{"compound": "monoclinic Sc6PN2S3", "space_group": "C2/m, No. 12", "method": "DFT (r2SCAN)", "Sc 3d partial density of states at the Fermi level per eV per Sc atom": 0.49, "P 3p partial density of states at the Fermi level per eV per P atom": 0.069, "N 2p partial density of states at the Fermi level per eV per N atom": 0.035, "S 3p partial density of states at the Fermi level per eV per S atom": 0.055}
{"compound": "monoclinic MnZrSb2", "space_group": "C2/m, No. 12", "method": "DFT (r2SCAN)", "Zr 4d partial density of states at the Fermi level per eV per Zr atom": 0.55, "Mn 3d partial density of states at the Fermi level per eV per Mn atom": 0.31, "Sb 5s partial density of states at the Fermi level per eV per Sb atom": 0.017, "Sb 5p partial density of states at the Fermi level per eV per Sb atom": 0.27}
{"compound": "orthorhombic NiNdO3", "method": "r2SCAN+U", "Nd 5d partial density of states at the Fermi level per eV per Nd atom": 0.009, "Ni 3d partial density of states at the Fermi level per eV per Ni atom": 0.17, "O 2p partial density of states at the Fermi level per eV per O atom": 0.13}
{"compound": "fluorite-type Al2Pt", "method": "DFT (r2SCAN)", "Pt 5d partial density of states at the Fermi level per eV per Pt atom": 0.18, "Al 3p partial density of states at the Fermi level per eV per Al atom": 0.38}
{"compound": "orthorhombic In5Pd6Mg", "space_group": "Cmmm, No. 65", "method": "DFT (r2SCAN)", "Pd 4d partial density of states at the Fermi level per eV per Pd atom": 0.20, "In 5s partial density of states at the Fermi level per eV per In atom": 0.071, "In 5p partial density of states at the Fermi level per eV per In atom": 0.34}
{"compound": "hexagonal Al2AuHf6", "space_group": "P-62m, No. 189", "method": "DFT (r2SCAN)", "Hf 5d partial density of states at the Fermi level per eV per Hf atom": 0.79, "Au 5d partial density of states at the Fermi level per eV per Au atom": 0.081, "Al 3p partial density of states at the Fermi level per eV per Al atom": 0.19}
{"compound": "tetragonal ZnNi4Ca2Ge3", "space_group": "P-4m2, No. 115", "method": "DFT (r2SCAN)", "Ca 3d partial density of states at the Fermi level per eV per Ca atom": 0.38, "Ni 3d partial density of states at the Fermi level per eV per Ni atom": 0.64, "Zn 3d partial density of states at the Fermi level per eV per Zn atom": 0.013, "Ge 4s partial density of states at the Fermi level per eV per Ge atom": 0.041, "Ge 4p partial density of states at the Fermi level per eV per Ge atom": 0.55}
{"compound": "monoclinic Pd6La2As", "space_group": "C2/m, No. 12", "method": "DFT (r2SCAN)", "La 5d partial density of states at the Fermi level per eV per La atom": 0.48, "La 4f partial density of states at the Fermi level per eV per La atom": 0.074, "Pd 4d partial density of states at the Fermi level per eV per Pd atom": 0.53, "As 4s partial density of states at the Fermi level per eV per As atom": 0.033, "As 4p partial density of states at the Fermi level per eV per As atom": 1.13}
{"compound": "orthorhombic AlNbTa14", "space_group": "Cmmm, No. 65", "method": "DFT (r2SCAN)", "Ta 5d partial density of states at the Fermi level per eV per Ta atom": 0.99, "Nb 4d partial density of states at the Fermi level per eV per Nb atom": 0.83, "Al 3p partial density of states at the Fermi level per eV per Al atom": 0.32}
{"compound": "orthorhombic Rh3NiCo2", "space_group": "Cmmm, No. 65", "method": "DFT (r2SCAN)", "Co 3d partial density of states at the Fermi level per eV per Co atom": 0.84, "Ni 3d partial density of states at the Fermi level per eV per Ni atom": 1.04, "Rh 4d partial density of states at the Fermi level per eV per Rh atom": 0.77}
{"compound": "rhombohedral Zn17ScCa", "space_group": "R3m, No. 160", "method": "DFT (r2SCAN)", "Ca 3d partial density of states at the Fermi level per eV per Ca atom": 0.58, "Sc 3d partial density of states at the Fermi level per eV per Sc atom": 0.84, "Zn 3d partial density of states at the Fermi level per eV per Zn atom": 0.006}
{"compound": "monoclinic Pt2CaSi3", "space_group": "C2/m, No. 12", "method": "DFT (r2SCAN)", "Ca 3d partial density of states at the Fermi level per eV per Ca atom": 0.18, "Pt 5d partial density of states at the Fermi level per eV per Pt atom": 0.14, "Si 3p partial density of states at the Fermi level per eV per Si atom": 0.18}